DFT results

With MACE-MPA-0 (machine-learned potential), we obtain for PtRhCo8 [P21/m, no. 11] ((2,2) superlattice) a volume per atom of 11.9 Å³/atom. Calculations on Hf3Zr3CN [P3, no. 143] ((1,1) superlattice) with DFT (PBEsol) yield an average DOS within approximately ±0.4 eV of the Fermi level of 0.781 states/eV per atom. With DD-r²SCANH, we obtain for SnPbO2 [Pm, no. 6] ((3,3) superlattice) a theoretical E_g of 2.59 eV. With MACE-MPA-0+D3(BJ) (machine-learned potential), we obtain for Ge2InGaBi2Se2 [P3m1, no. 156] ((1,1) superlattice) a volume per atom of 28.9 Å³/atom. With DFT-LDA, we obtain for ZrNbC [P-3m1, no. 164] ((2,2) superlattice) an average DOS within approximately ±0.4 eV of the Fermi level of 0.788 states/eV per atom. With HSE06 hybrid DFT, we obtain for MoWN4 [P-6m2, no. 187] ((1,1) superlattice) a calculated density of 9.958 g/cm3, an average nearest-neighbor distance ⟨d_NN⟩ of 1.623 angstrom, an a of 2.893 angstrom, a c-axis length of 7.726 angstrom, a mean bond length at the Mo site for 6-fold coordination of 2.072 angstrom and a mean bond length at the W site for 6-fold coordination of 2.080 angstrom. Calculations on Nb4Se3S3 [Pm, no. 6] ((1,1) superlattice) with GFN1-xTB (tight binding) (remark: doubtful: the cell's symmetry or starting geometry may have kept it from a lower structure) yield an average DOS within approximately ±0.4 eV of the Fermi level of 1.053 states/eV per atom. With r2SCAN meta-GGA, we obtain for HfTi2N [Cmc21, no. 36] a heat of formation of -1.06 eV/atom. With DFT (PBEsol), we obtain for Ti4Zn2ON [C2/m, no. 12] ((2,2) superlattice) an average DOS within approximately ±0.4 eV of the Fermi level of 0.597 states/eV per atom. With PBEsol+DMFT, we obtain for VAg2 [C2/m, no. 12] a largest persistent d-electron local moment in the paramagnet of 0.721 μB, a max. d-shell μ_inst of 2.043 μB and a quasi-particle mass in units of the bare band mass of 1.670. Calculations on BaCo2GaAs [Cmme, no. 67] ((2,2) superlattice) with DFT (PBEsol) yield a mean bond length at the As site for 4-fold coordination of 2.290 angstrom. With MACE-MPA-0 (machine-learned potential), we obtain for MnVRh2 [P4/mmm, no. 123] ((1,1) superlattice) (remark: not the ground state) a volume per atom of 14.2 Å³/atom.